MgBiSbSe4 (space group C2/m), +1% uniaxial strain along [100] / PBE (remark: doubtful: the differences between the cells may be largely numerical noise or rounding) / electron effective mass 0.28 m0
Nb2Se3S, two-dimensional (2D) nanosheet / PBE (remark: doubtful) / workfunction 5.7 eV
HfZrS2Se2, two-dimensional (2D) nanosheet / PBE / conduction band minimum below the vacuum level 5.3 eV
BiSb5Te9, two-dimensional (2D) nanosheet, uniaxial strain of +2% parallel to the shortest primitive vector, no Poisson relaxation / PBE / conduction band minimum below the vacuum level 4.6 eV
ZrWSi4 (space group F222, no. 22) / MACE-MPA-0 (machine-learned potential) / formation energy -0.3 eV atom⁻¹
Ru3Pt (space group Pm-3m, no. 221) / MACE-MPA-0 (machine-learned potential) / bulk modulus K 322 GPa
TiTaNi2Al4 (space group Pmm2, no. 25), shear strain of +1.5% between the [001] and [010] directions / SevenNet-0 (machine-learned potential) (remark: doubtful: it relaxed to a cell whose proportions differ from the given one's by over 8%) / E(ε) − E(0) 0.227 meV/atom / σ_shear 0.338 GPa
PbSi5N8 (space group R-3m) / r2SCAN / volume per atom 9 Å3/atom
InGaAsSb (space group R3m, no. 160), biaxially strained by -1.5% in the (0001) plane / PBE / average DOS within approximately ±0.2 eV of the Fermi level 0.128 states/eV per atom / E(ε) − E(0) 3.966 meV/atom / mean in-plane stress σ_∥ (positive = tensile) -1.370 GPa
sillimanite (Al2SiO5), biaxially strained by +3% in the (100) plane / PBEsol / first-shell O bond distance (max.) 1.943 angstrom / relative change in the (100) interplanar spacing -3.080 %
Pb3S2Se (space group I4/mmm, no. 139), biaxially strained by +0.5% in the (001) plane / PBEsol / lowest q = 0 optical phonon frequency ν_opt (minus sign if imaginary) 20.19 cm⁻¹
LaAuAl3 (space group I4mm, no. 107) / RPBE / average DOS within approximately ±0.2 eV of the Fermi level 0.263 states/eV per atom
Hg3S2Se (space group Cm, no. 8) / PBE / volume per atom 28 Å3/atom
Sn2GeTe3 (space group P-3m1, no. 164), biaxially strained by -0.8% in the (10-10) plane / PBEsol / E(ε) − E(0) 1.191 meV/atom / mean in-plane stress σ_∥ (positive = tensile) -0.743 GPa
GaAlN2 (space group P3m1, no. 156) / r2SCAN / theoretical min. direct gap 3.182 eV
Sc3Y2N5 (space group I4/mmm) / MACE-MPA-0 (machine-learned potential) / volume per atom 13 Å3/atom
Pb4SnSe5 (space group I4/mmm, no. 139), biaxially strained by +2% in the (001) plane / RPBE / E(ε) − E(0) 8.120 meV/atom / mean in-plane stress σ_∥ (positive = tensile) 1.930 GPa
TlSe-type TlInS2 (space group I4/mcm) / PBEsol (remark: without LO-TO splitting) / maximum zone-center phonon frequency (no LO-TO splitting) 332 cm⁻¹
SnGe2SiO8 (space group P3, no. 143), at p = 5 GPa / PBE / directional harmonic mean hole mass ⟨1/m_h*⟩⁻¹ 2.586 m0
MoSeTe (space group P6_3mc, no. 186) / r2SCAN+rVV10 / volume per atom 23 Å3/atom
Cd3PSb (space group Pmm2, no. 25) / PET-MAD-S 1.6 (machine-learned potential) / volume per atom 27 Å3/atom
HfZr (space group P-6m2), +3% biaxial strain in the (0001) plane, other dimensions held / PET-OMat-S (machine-learned potential) (remark: without LO-TO splitting) / maximum zone-center phonon frequency (no LO-TO splitting) 109 cm⁻¹
epsilon-Ti2N (space group P42/mnm), +1% biaxial strain in the (001) plane / SCAN / average DOS within approximately ±0.2 eV of the Fermi level 0.469 states/eV per atom
Mn2STe (space group P-6m2, no. 187), shear strain of +3.6% between the [11-20] and [0001] directions / PBE+D2 / magnetic moment 0.0 μB per atom
CaCo3Ti4O12 (space group Im-3, no. 204) / PBE+U / volume per atom 11 Å3/atom
Sn2PtS3Se3, two-dimensional (2D) nanosheet / r2SCAN (remark: doubtful) / ionization potential (IP) 6.0 eV
ZnPbO2 (space group P4mm, no. 99), -2% uniaxial deformation along [100] / HSE06@PBE / theoretical E_gap 2.7 eV
Rb2TeCl3Br3 (space group R3m, no. 160), +3% uniaxial deformation along [11-20] / HSE06@PBE / theoretical E_gap 2.9 eV
Cr6CoCu (space group P-6m2, no. 187) / MACE-MPA-0 (machine-learned potential) / volume per atom 12 Å3/atom
bismuth ferrite (space group R3m, no. 160) / PBEsol / a-axis lattice constant 5.438 angstrom / cell length c 6.898 angstrom / theoretical density 8.823 g/cm3 / mean nearest-neighbour distance 1.989 angstrom / minimum first-shell distance around Bi 2.270 angstrom / first-shell Bi bond distance (max.) 2.270 angstrom [lab value: BiFeO3 (R3c): density = 8.31 g/cm³ (polycrystal, pycnometer)]
CdHg2SeTe2 (space group P3m1, no. 156) / PBE / a-axis lattice constant 4.602 angstrom / cell length c 11.26 angstrom / theoretical density 6.815 g/cm3 / mean nearest-neighbour distance 2.791 angstrom / minimum first-shell distance around Hg 2.719 angstrom / first-shell Hg bond distance (max.) 2.860 angstrom
Al2NP (space group P3m1) / r2SCAN / Hill shear modulus 68.60 GPa / modulus of elasticity (Hill average) 173.4 GPa / elastic modulus C11 210.9 GPa / elastic modulus C12 73.60 GPa / elastic modulus C13 65.47 GPa / elastic modulus C33 276.1 GPa